Computed values

Crystal	Space group	Case	Method	Remark	Result
zinc-blende AlAs	F-43m	vacancy of As, net spin 0 μB at charge +1 and 1 μB at charge 0	HSE06 + one-dimensional multiphonon theory	one charge is never the lowest (negative U); the carrier changes its orbital on the way; from an extrapolated curve; other routes probably dominate; such values missed their lab check badly, and real capture can be far faster	electron capture cross section by direct multiphonon emission at 300 K for the defect in charge state +1 1.3e-17 cm²; electron capture cross section by direct multiphonon emission at 150 K for the defect in charge state +1 2.1e-17 cm²; electron capture cross section by direct multiphonon emission at 450 K for the defect in charge state +1 9.1e-18 cm²; electron trapping coefficient at 300 K via direct multiphonon emission, trap charge state +1 prior to capture 2.6e-10 cm³/s; activation energy of the electron capture cross-section near 300 K, charge state +1 -0.02 eV
rutile SnO2	P42/mnm, #136	point defect Sc_Sn, net spin moment: 1 μB for charge 0, 0 μB for charge -1	DD-r2SCAN + one-dimensional multiphonon theory with HSE06 coupling	other routes probably dominate; such values missed their lab check badly, and real capture can be far faster	electron capture cross section by direct multiphonon emission at 300 K for the defect in charge state 0 5.6e-24 cm²
4H-SiC	-	V_Si-C_Si associate, both defect sites at hexagonal (h) Si positions, net magnetization 1 μB in charge state +1 and 0 μB in charge state 0	HSE06 + one-dimensional multiphonon theory	the same atoms are lower as another defect; may be a broken-symmetry spin state; the spin is unsure; the carrier changes its orbital on the way; from an extrapolated curve; other routes probably dominate; such values missed their lab check badly, and real capture can be far faster	electron capture cross section by direct multiphonon emission at 300 K for the defect in charge state +1 2.1e-18 cm²; electron capture cross section by direct multiphonon emission at 150 K for the defect in charge state +1 1.3e-19 cm²; electron capture cross section by direct multiphonon emission at 450 K for the defect in charge state +1 1.2e-17 cm²; electron trapping coefficient at 300 K via direct multiphonon emission, trap charge state +1 prior to capture 4.2e-11 cm³/s; activation energy of the electron capture cross-section near 300 K, charge state +1 0.12 eV
Hf1 O4 Zr1	Pc, #7	H_i-V_O associate, O site, CN = 2 Hf + 2 Zr, ⟨d⟩ = 2.19 Å, M = 0 μB (q = -1) and 1 μB (q = -2), metastable geometry for q = -2	r2SCAN + one-dimensional multiphonon theory with HSE06 coupling	one charge would lose its carrier to a band; from an extrapolated curve; such values missed their lab check badly, and real capture can be far faster	electron capture cross section by direct multiphonon emission at 300 K for the defect in charge state -1 1.4e-18 cm²
ZB GaAs	-	V_Ga-Si_As associate, net spin moment: 0 μB for charge -2, 1 μB for charge -3	r2SCAN + one-dimensional multiphonon theory with HSE06 coupling	the pair isn't bound at some charges; other routes probably dominate; such values missed their lab check badly, and real capture can be far faster	electron capture cross section by direct multiphonon emission at 300 K for the defect in charge state -2 2.7e-20 cm²
alpha-Al2O3	R-3c, #167	point defect Au_Al, net spin moment: 2 μB for charge 0, 1 μB for charge -1	r2SCAN + one-dimensional multiphonon theory with HSE06 coupling	other routes probably dominate; depends on where the coupling is taken; such values missed their lab check badly, and real capture can be far faster	direct multiphonon hole capture cross-section at 300 K, charge state -1 1.6e-21 cm²
cubic Cu2 O1	Pn-3m, #224	point defect Cl_O, total spin moment of 1 μB in the 0 charge state and 0 μB in the -1 charge state, with a metastable structure in the 0 charge state	HISS + one-dimensional multiphonon theory with HSE06 coupling	it has rearranged away from the named sites; one charge is never the lowest (negative U); one vibration describes it poorly; from an extrapolated curve; other routes probably dominate; such values missed their lab check badly, and real capture can be far faster	direct multiphonon hole capture cross-section at 300 K, charge state -1 4.2e-18 cm²
α-GaN	-	H_i-F_i associate, total spin moment of 1 μB in the +1 charge state and 0 μB in the 0 charge state, with a metastable structure in the 0 charge state	HISS + one-dimensional multiphonon theory with HSE06 coupling	the same atoms are lower as another defect; the carrier changes its orbital on the way; from an extrapolated curve; such values missed their lab check badly, and real capture can be far faster	direct multiphonon hole capture cross-section at 300 K, charge state 0 9e-21 cm²
c-BAs	-	point defect Sc_B, net spin moment: 1 μB for charge +1, 0 μB for charge 0	DD-r2SCAN + one-dimensional multiphonon theory with HSE06 coupling	it has rearranged away from the named sites; from an extrapolated curve; such values missed their lab check badly, and real capture can be far faster	direct multiphonon hole capture cross-section at 300 K, charge state 0 4.5e-15 cm²
monoclinic Ga1 In1 O4 Zn1	P2/m, #10	Zn_Ga-Sn_In associate, cation-ordered structure, In site coordinated by 6 O, average distance 2.19 Å, total magnetic moment 1 μB for q = +1 and 0 μB for q = 0	r2SCAN + one-dimensional multiphonon theory with HSE06 coupling	one charge would lose its carrier to a band; from an extrapolated curve; such values missed their lab check badly, and real capture can be far faster	direct multiphonon hole capture cross-section at 300 K, charge state 0 7.3e-19 cm²
CuAu-type InGaAs2	-	point defect As_Ga, net spin moment: 0 μB for charge +2, 1 μB for charge +1	HISS + one-dimensional multiphonon theory with HSE06 coupling	such values missed their lab check badly, and real capture can be far faster	electron capture cross section by direct multiphonon emission at 300 K for the defect in charge state +2 8.4e-15 cm²; direct multiphonon hole capture cross-section at 300 K, charge state +1 1.2e-18 cm²
BN	F-43m	B on N's site, net spin 1 μB at charge -1 and 0 μB at charge -2	HISS + one-dimensional multiphonon theory with HSE06 coupling	such values missed their lab check badly, and real capture can be far faster	electron capture cross section by direct multiphonon emission at 300 K for the defect in charge state -1 4.1e-22 cm²